Compound  Symmetry  System  Theory  Remark  Result
In2Ga2Se3Te  P3m1  neutral Se vacancy (site 2 of 3), 32-atom cell, from the pure elements  optB86b-vdW  doubtful: it includes the strain energy of another functional's geometry  formation energy 2.63 eV
Al3NP2  P3m1  -  DFT-PBEsol  doubtful: the gap is so narrow that the bands may be crossed or inverted  calculated smallest direct gap 0.023 eV
hexagonal close-packed nickel  -  (0001) facet, 8.0 Å thin film  WC  -  net magnetic moment 0.65 μB per atom
demicheleite-(Br) (BiSBr)  Pnma  Pb substituting for Bi, 1 in 8  PBE+D3(BJ)  -  substitution energy 0.89 eV
Na2LiN3C3O3  Cm  -  DFT-PBE  -  lattice constant a 6.195 Å; lattice constant b 10.75 Å; lattice constant c 5.423 Å
monoclinic lanthanum yttrium oxide  P21/m  -  AM05  -  calculated smallest direct gap 4.191 eV
cubic Lu1 Ni1 P1  F-43m  (110) facet, 10.2 Å thin film  PET-OMat-S+D3(BJ) (machine-learned potential)  -  surface energy 1.86 J/m²
Au1 Pd1 Sn2  -  (11-20) surface slab, ca. 8 Å thick, outermost tin exchanged for lead  DFT-PBE  -  mean distance to the nearest neighbour 2.770 Å; height between the outermost atoms 6.724 Å; distance from a replaced site to the nearest atom of the rest of the film 2.900 Å